DFT results

[r2SCAN meta-GGA] TbTiSi (P4/nmm): ε1 at 633 nm = 9.3, imaginary part of the relative permittivity at 633 nm = 18